{"formula": "gaseous Ir(MeCp)(C2H4)⁺", "case": "doublet, cation of: (ethylene)(methylcyclopentadienyl)iridium", "xc": "ωB97X-D3(BJ)", "zero-point energy [eV]": 4.552}
{"formula": "gaseous MeNO2", "case": "name: nitromethane", "xc": "ωB97X-D3(BJ)", "zero-point energy [eV]": 1.377, "lowest harmonic wavenumber [cm-1]": 48, "highest harmonic wavenumber [cm-1]": 3235}
{"formula": "gaseous ZrHCl3⁺", "case": "doublet, rearranged, cation of: trichlorohydridozirconium", "xc": "ωB97X-D3(BJ)", "zero-point energy [eV]": 0.299, "lowest harmonic wavenumber [cm-1]": 42, "highest harmonic wavenumber [cm-1]": 2897}
{"formula": "gaseous Si(NHtBu)⁻", "case": "triplet, anion of: (tert-butylamido)silicon", "xc": "ωB97X-D3(BJ)", "remark": "a ground state's spin is unsure; the ion is at best metastable", "zero-point energy [eV]": 3.739}